{"formula": "Ag2Ru3Te6S", "sg": "Pmn21, No. 31", "xc": "r²SCAN+rVV10", "net magnetic moment μ [Bohr magnetons per atom]": 0.0}
{"formula": "LiCo4GaO8", "sg": "P63mc, No. 186", "xc": "r²SCAN+U", "net magnetic moment μ [Bohr magnetons per atom]": 0.0}
{"formula": "EuGe2-type BaSi2", "xc": "r²SCAN+rVV10", "net magnetic moment μ [Bohr magnetons per atom]": 0.0}
{"formula": "BiAsTeSeS", "sg": "R3m, No. 160", "xc": "rev-vdW-DF2", "net magnetic moment μ [Bohr magnetons per atom]": 0.0}
{"formula": "Er2O2(SO4)", "sg": "C2/c, No. 15", "xc": "DFT (r2SCAN)", "remark": "4f moments left out", "net magnetic moment μ [Bohr magnetons per atom]": 0.0}
{"formula": "Ag2BeGeTe4", "sg": "I-42m, No. 121", "xc": "DFT (r2SCAN)", "net magnetic moment μ [Bohr magnetons per atom]": 0.0}
{"formula": "SrMg5", "sg": "P6/mmm", "xc": "DFT (r2SCAN)", "net magnetic moment μ [Bohr magnetons per atom]": 0.0}
{"formula": "Ni3Sb", "sg": "Pmmn, No. 59", "xc": "DFT (PBEsol)", "net magnetic moment μ [Bohr magnetons per atom]": 0.0}
{"formula": "Li2MgHf6Zr3N12", "sg": "P-3m1, No. 164", "xc": "DFT (r2SCAN)", "net magnetic moment μ [Bohr magnetons per atom]": 0.0}
{"formula": "AlMoF6", "sg": "P21/c, No. 14", "xc": "r²SCAN+U+rVV10", "remark": "the magnetic order is undecided", "net magnetic moment μ [Bohr magnetons per atom]": 0.4}
{"formula": "TlTaO3", "sg": "R-3, No. 148", "xc": "hybrid DFT (HSE06)", "net magnetic moment μ [Bohr magnetons per atom]": 0.0}
{"formula": "LiZn2AlS4", "sg": "I-4, No. 82", "xc": "hybrid DFT (HSE06)", "net magnetic moment μ [Bohr magnetons per atom]": 0.0}
{"formula": "KUS3", "sg": "Pnma, No. 62", "xc": "DFT (r2SCAN)", "net magnetic moment μ [Bohr magnetons per atom]": 0.0}
{"formula": "LaRuRhB2", "sg": "F222", "xc": "DFT (r2SCAN)", "net magnetic moment μ [Bohr magnetons per atom]": 0.0}
{"formula": "NaTlZn3O4", "sg": "P21/c, No. 14", "xc": "DFT (r2SCAN)", "net magnetic moment μ [Bohr magnetons per atom]": 0.0}
{"formula": "Ag6Ge4Si6P12S", "sg": "I-43m, No. 217", "xc": "DFT (r2SCAN)", "net magnetic moment μ [Bohr magnetons per atom]": 0.0}
{"formula": "RbKLiFeF6", "sg": "F-43m, No. 216", "xc": "DFT (r2SCAN)", "net magnetic moment μ [Bohr magnetons per atom]": 0.0}
{"formula": "Pd12O6BrCl11", "sg": "C2, No. 5", "xc": "DFT (r2SCAN)", "net magnetic moment μ [Bohr magnetons per atom]": 0.0}
{"formula": "HfTa2MoC4", "sg": "R-3m, No. 166", "xc": "DFT (r2SCAN)", "net magnetic moment μ [Bohr magnetons per atom]": 0.0}
{"formula": "inverse spinel Mg2SnO4", "sg": "Imma, No. 74", "xc": "DFT (r2SCAN)", "net magnetic moment μ [Bohr magnetons per atom]": 0.0}
{"formula": "Tl3TaTe4", "sg": "I-43m, No. 217", "xc": "r²SCAN+rVV10", "net magnetic moment μ [Bohr magnetons per atom]": 0.0}
{"formula": "GaAl3N4", "sg": "P-4m2, No. 115", "xc": "hybrid DFT (HSE06)", "net magnetic moment μ [Bohr magnetons per atom]": 0.0}
{"formula": "YTiRuO6", "sg": "Pna21, No. 33", "xc": "DFT (r2SCAN)", "net magnetic moment μ [Bohr magnetons per atom]": 0.0}
{"formula": "Ni2TiO4", "sg": "Fd-3m, No. 227", "xc": "r²SCAN+U+rVV10", "net magnetic moment μ [Bohr magnetons per atom]": 0.6}
{"formula": "LiTiMoO4", "sg": "P4122, No. 91", "xc": "r²SCAN+U", "net magnetic moment μ [Bohr magnetons per atom]": 0.0}
{"formula": "Sc2PoS2", "sg": "Immm, No. 71", "xc": "r²SCAN+rVV10", "net magnetic moment μ [Bohr magnetons per atom]": 0.0}
{"formula": "Li7I8", "sg": "C2, No. 5", "xc": "r²SCAN+D4", "net magnetic moment μ [Bohr magnetons per atom]": 0.0}
{"formula": "WMn3B4", "sg": "Pm, No. 6", "xc": "DFT (r2SCAN)", "net magnetic moment μ [Bohr magnetons per atom]": 0.9}
{"formula": "NbVO4", "sg": "I41md, No. 109", "xc": "r²SCAN+U", "net magnetic moment μ [Bohr magnetons per atom]": 0.3}
{"formula": "BaSeF", "sg": "C2/m, No. 12", "xc": "DFT (r2SCAN)", "net magnetic moment μ [Bohr magnetons per atom]": 0.0}
{"formula": "Sr2LaO3", "sg": "Immm, No. 71", "xc": "DFT (r2SCAN)", "net magnetic moment μ [Bohr magnetons per atom]": 0.0}
{"formula": "Ba4SbPO", "sg": "I4mm", "xc": "r²SCAN+rVV10", "net magnetic moment μ [Bohr magnetons per atom]": 0.0}